First-principles data

Within r2SCAN ΔSCF on r2SCAN+rVV10 geometries, a surface Ga atom (bonded to 3 As, and to Cl of the adsorbate; 0.3 Å below the adsorbate-free surface's top heavy atom) beside reacted HCl (split into Cl (on Ga) and H (on As)) on clean GaAs(110) surface (coverage 0.74 per nm²) (remark: its lab check passed, but had no case like this; its calibration, in a metal, may not carry over; other products may be lower) is found to have a core-level Ga 2p3/2 binding energy (from the vacuum level of the adsorbate-free surface, calibrated to one measured line) of 1121.55 eV.
tetragonal HfO2 in P42/nmc with Gd at 6.25% and Ce at 3.12% of the cation sites and O vacancies at 1.56% of the O sites for charge neutrality (stress-free, one quasi-random Hf29Gd2CeO63 cell) was studied in PBEsol (remark: not checked against measurements; the tetragonal cell is distorted, and is tetragonal only on average), where its shortest edge of the pseudocubic cell equals 5.088 Å, its middle edge of the pseudocubic cell equals 5.105 Å and its longest edge of the pseudocubic cell equals 5.158 Å.
An O atom (bonded to 2 In and 1 Ga; 3.94 Å from the defect) at an O vacancy (charge +2; the missing O was bonded to 2 In and 1 Ga; nearest metals Ga at 1.7 Å, In at 2.5 Å, In at 2.7 Å, Zn at 3.1 Å and In at 3.4 Å) in InGaZnO4 in a low-density amorphous state at 4.75 g/cm³ was studied in r2SCAN (remark: such values missed their lab check; a learned potential made the glass), where its quadrupole coupling C_Q of ¹⁷O equals 4.46 MHz and its field-gradient asymmetry η equals 0.66.
Within r2SCAN with semicore states, an In atom (bonded to 7 O at 2.17 to 2.44 Å) in In-Ga-Zn oxide (amorphous, 10:1:1 metal atomic ratio) (defect-free, quenched sample 3) (remark: such values missed their lab check, which had only other elements; a learned potential made the glass) is found to have a quadrupole coupling C_Q of ¹¹⁵In of -135 MHz.
Within ωB97M-V/SMD//B3LYP-D4, the first transition state in the aqueous cleavage of the Si-O bond of Si(OH)3-OSO2OH (a cluster model of SiO2 in sulfuric acid) by water (helped by H3PO4) (3 further explicit waters, etchant at 1 mol/L, associative path; at this point: Si-O forms) is found to have a Si-O Wiberg bond order (bond to the leaving group) of 0.60, an intrinsic atomic orbital charge on the central Si of 1.91 e, an intrinsic atomic orbital charge on the leaving O of -0.95 e and a Si-O Wiberg bond order (forming bond) of 0.19.
a 180° wall with an (010) wall plane in the polar o-phase (Pca2_1) of ZrO2 (with the tetragonal pattern reversed and the polar layers in register, which is locally Pbca, strained across the polar axis by 0% along a and +3% along b) was studied in r2SCAN+rVV10 (remark: not checked against measurements), where its wall energy equals 5.6 mJ/m², its barrier for the whole wall to move one step (with oxygen crossing the cation plane) equals 213.1 mJ/m², its field that removes the barrier for the whole wall to move at 0 K (with oxygen crossing the cation plane) equals 12 MV/cm, its change in polarization across the wall (with oxygen crossing the cation plane) equals 135.8 μC/cm² and its expansion across the wall equals -3 pm.
An O atom (neighbours In at 2.16 Å (which has 5 O), In at 2.17 Å (6 O), In at 2.20 Å (6 O), In at 2.26 Å (6 O)) in amorphous In-Ga-Zn oxide (In:Ga:Zn = 4:2:3) (defect-free, quenched sample 2, 1 eV broadening, energy scale calibrated to ZnO's measured peak) was studied in LAK with a full core hole on r2SCAN geometries (remark: such values missed their lab check; a learned potential made the glass), where its onset of the O K-edge absorption (where the cross-section reaches 0.25 Mb) equals 531.52 eV, its centroid of the O K-edge absorption (over 528 to 548 eV) equals 538.38 eV, its peak energy of the O K-edge absorption (1st of 2 peaks) equals 533.5 eV and its peak energy of the O K-edge absorption (2nd of 2 peaks) equals 538.7 eV.
Within rev-vdW-DF2, H2O adsorbed on Mo(110) precovered with 2.7 CH2CHCH2 per nm² (1.12 nm² cell) is found to have a net Bader charge on the adsorbate of -0.07 e, a work function change on adsorption of -0.12 eV and a highest harmonic wavenumber of the adsorbate of 3585 cm-1.
Within optB88-vdW//rev-vdW-DF2, CHCHCHCCHC_ads on rhodium (111) (remark: the same calculation in rev-vdW-DF2 missed its lab check) is found to have a formation energy (against CH4(g) and H2(g)) of 6.13 eV.
the HF2⁻-induced Si-Si cleavage of Si(OSiH3)3-SiH3 in water (a cluster model of the Si side of the Si/native oxide interface) (3 further explicit waters, etchant at 1 mol/L, associative path) was studied in PBE0-D3(BJ)/SMD//B3LYP-D4 (remark: this method missed its lab check), where its Gibbs energy of the product complex relative to the separated reactants (25 °C) equals -77.0 kJ/mol.
The reaction HCl(g) → HCl(surface, split or whole) on H-terminated Si(111) (one H per top Si atom) with 1.7 HCl per nm² adsorbed (1.15 nm² cell) was studied in HSE06//r2SCAN+rVV10 (remark: r2SCAN+rVV10 missed its lab check on metals; a rebuilt layer, which a real surface needn't reach), where its mean reaction energy (from zero up to this coverage) equals -0.11 eV and its mean reaction energy (from 0.9 per nm² up to this coverage) equals -0.16 eV.
the aqueous-phase ligand exchange between [Ti(OH)4(H2O)2] and CH2O2 yielding [TiO(CHO2)(OH)(H2O)3] + H2O (ligand, in any protonation state: formate) was studied in LC-ωPBE-D3(BJ)/SMD//B3LYP-D4 with no outer waters (remark: not checked against measurements, and ωB97M-V/SMD's mean absolute error on binding constants is 8.1 log units), where its log10 of the equilibrium constant at 25 °C equals 4.3.
monoclinic RhZn13 in C2/m, no. 12 was studied in rev-vdW-DF2 (remark: not checked against measurements), where its harmonic free energy of formation at 200 °C equals -0.117 eV/atom, its harmonic free energy of formation at 300 °C equals -0.116 eV/atom and its harmonic free energy of formation at 400 °C equals -0.115 eV/atom.
Within LDA, monolayer SnS2 on monolayer H-MoTe2 in antiparallel AbA BaC stacking (sites lettered from the bottom, anions in capitals, strained to a common lattice) (remark: not checked against measurements) is found to have a valence band maximum relative to the vacuum above of -5.458 eV and a conduction band minimum relative to the vacuum above of -5.275 eV.
Within r2SCAN, an In atom (bonded to 5 O; 3.74 Å from the defect) at an O vacancy holding one H (charge -1; as H on metal; the missing O was bonded to 4 In; nearest metals In at 1.9 Å, In at 2.0 Å, In at 2.3 Å, In at 2.3 Å and Ga at 3.5 Å) in In-Ga-Zn oxide (amorphous, 3:1:2 metal atomic ratio) (remark: not checked against measurements; a learned potential made the glass; metals trap two of the electrons, and in HSE06 such forms are almost never as stable as charge +1; without the cell's charged background, about 0.2 eV higher per unit of positive charge; with the core hole its sign may differ) is found to have an initial-state In 1s binding-energy shift (relative to its element's mean in the defect-free film) of 0.14 eV and an initial-state In 1s binding-energy shift (relative to the same atom without the defect) of -0.10 eV.
Within G0W0@r2SCAN + r2SCAN relaxation energies, substitutional Ge on the Te site (Ge_Te) in paratellurite (tellurium dioxide) (remark: the host's gap may be too narrow; not converged with the cell's size; not checked against measurements) is found to have a transition level above valence band (0/-2) of 2.79 eV.